Within HSE06 on r²SCAN geometries, Mo_Si at the Si core of the basal-plane 90° Shockley partial dislocation in SiC in P6_3mc (4H polytype, Burgers vector 1/3⟨1-100⟩, line along ⟨11-20⟩, glide plane (0001), core structure: glide set, with the double-period reconstruction, one defect per 12.3 Å of line) (remark: not checked against measurements) is found to have an ε(0/-1) − E_VBM in the bulk of 3.08 eV.